Task: estimate the PBE0 result for Sc on Hf's site next to Ti on Hf's site in HfO2 (Pca21).
Answer: binding energy Eb (isolated defects minus complex) for (Sc_Hf–Ti_Hf) (q = 0) formed from Sc_Hf (q = 0) + Ti_Hf (q = 0) 0.11 eV, binding energy Eb (isolated defects minus complex) for (Sc_Hf–Ti_Hf) (q = -1) formed from Sc_Hf (q = -1) + Ti_Hf (q = 0) 0.10 eV, binding energy Eb (isolated defects minus complex) for (Sc_Hf–Ti_Hf) (q = -2) formed from Sc_Hf (q = -1) + Ti_Hf (q = -1) -0.13 eV and binding energy Eb (isolated defects minus complex) for (Sc_Hf–Ti_Hf) (q = -3) formed from Sc_Hf (q = -1) + Ti_Hf (q = -2) -0.34 eV